Computed values

The (100) surface of BaMnP (P4/nmm) (5.7 Å film) was studied in DFT-r2SCAN (remark: doubtful: it includes the strain energy of another functional's geometry), where its surface energy γ equals 0.90 J m⁻².

The (11-20) facet of Ba-Sr-Ir-Ga compound BaSrIrGa (R3m) (6.5 Å film) was studied in DFT-PBEsol, where its calculated bandgap energy equals 0.00 eV.

Within PET-OMAD-S (machine-learned potential), the Sr-Cu-Ga compound Sr₃Cu₂Ga₇ (C2/m) is found to have a ΔEf of -0.39 eV atom⁻¹.

Within r2SCAN+rVV10, the (101) facet of delta′-Ti₂N (I4₁/amd) (11.2 Å film) is found to have an average DOS within approximately ±0.2 eV of the Fermi level of 0.709 states/eV per atom.